Simulation summary

We ran HSE06 hybrid DFT on a-As25Si15Se37.8Te22.2 (remark: a learned potential made the glass) and found that its calculated E_gap (excl. tail states) is 1.878 eV.